Calculated properties

Crystal	System	Functional	Remark	log10 of the pre-exponential factor in s⁻¹ at 900 °C, including the zero-point contribution
hydrogenated a-SiC containing 42 atom % H (Si₄₀C₄₄H₆₀ supercell)	reaction Si-C + HBr → Si-Br + H-C of one molecule with one Si-C bond, at one 1.88 Å bond picked as typical, with the attacked Si bonded to 4 C, and the leaving C to 2 H and 2 Si at angles of 107°, 108° and 111° to the bond	transition-state theory on r2SCAN+rVV10	not checked against measurements; the glass is a bond-switching model; a higher saddle may lie on the way; no tunnelling or back reaction	12.1